DFT results

bcc iron (001) surface, film thickness 12.5 Å by SevenNet-l3i5 (machine-learned potential) => surface energy γ 2.36 J/m2; vs expt.: Fe (Im-3m): mean surface energy 1.95 J/m²
FeNi2 (110) surface (#47), film thickness 8.1 Å by EAM (force field) => surface energy γ 1.67 J/m2
Ga3As2Sb (010) surface (#44), film thickness 18.8 Å by DFT-PBE => surface energy γ 0.57 J/m2
magnesium metasilicate (MgSiO3) (#12), (001) facet, film thickness 16.7 Å by rigid-ion Morse (force field) => surface energy γ 1.59 J/m2